Simulation summary

TlGeON in Pca21 was studied in r2SCAN + spin-orbit coupling, where its hole-band spin splitting equals 0.00 meV and its spin-orbit-induced spin splitting in the conduction band equals 37 meV.

AgRbF4 in I4/mcm, #140 was studied in r2SCAN + spin-orbit coupling, where its hole-band spin splitting equals 0.00 meV, its spin-splitting parameter α of the valence band equals 0.00 eV Å, its spin-orbit-induced spin splitting in the conduction band equals 0.00 meV and its spin-splitting parameter α of the conduction band equals 0.00 eV Å.

Ag6Ge2O7 in P21, #4 was studied in r2SCAN + spin-orbit coupling, where its hole-band spin splitting equals 8 meV and its spin-orbit-induced spin splitting in the conduction band equals 0.00 meV.

InK4Br4Cl in I4/m, #87 was studied in r2SCAN + spin-orbit coupling, where its hole-band spin splitting equals 0.00 meV, its spin-splitting parameter α of the valence band equals 0.00 eV Å, its spin-orbit-induced spin splitting in the conduction band equals 0.00 meV and its spin-splitting parameter α of the conduction band equals 0.00 eV Å.

Within r2SCAN + spin-orbit coupling, Cr2BaK2O8 in R-3m, #166 is found to have a hole-band spin splitting of 0.00 meV, a spin-splitting parameter α of the valence band of 0.00 eV Å, a spin-orbit-induced spin splitting in the conduction band of 0.00 meV and a spin-splitting parameter α of the conduction band of 0.00 eV Å.

Ca7SeBr12 in R-3, #148 was studied in r2SCAN + spin-orbit coupling, where its hole-band spin splitting equals 0.00 meV, its spin-splitting parameter α of the valence band equals 0.00 eV Å, its spin-orbit-induced spin splitting in the conduction band equals 0.00 meV and its spin-splitting parameter α of the conduction band equals 0.00 eV Å.

Within r2SCAN + spin-orbit coupling, Ta4CeO12 in I4/mmm, #139 is found to have a hole-band spin splitting of 0.00 meV, a spin-splitting parameter α of the valence band of 0.00 eV Å, a spin-orbit-induced spin splitting in the conduction band of 0.00 meV and a spin-splitting parameter α of the conduction band of 0.00 eV Å.

Within r2SCAN + spin-orbit coupling, Nb2PS10 in P21212 is found to have a hole-band spin splitting of 1 meV and a spin-orbit-induced spin splitting in the conduction band of 0.00 meV.